Computed values

Task: estimate the r2SCAN meta-GGA result for CrMnB₄ [P6/mmm, no. 191] (remark: doubtful).
Answer: mean atomic volume 7.9 Å³ per atom

Q: What does r2SCAN meta-GGA give for Ta6CuAu [P4/mmm]?
A: The mean atomic volume is 17.2 Å³ per atom.

Task: estimate the DFT (PBEsol) result for AgRu7 [Fm-3m].
Answer: mean atomic volume 13.7 Å³ per atom

Task: estimate the r2SCAN meta-GGA result for Al₄Ni₂PtIr [I4mm, no. 107] (-1.5% uniaxial strain along [110]).
Answer: mean atomic volume 13.0 Å³ per atom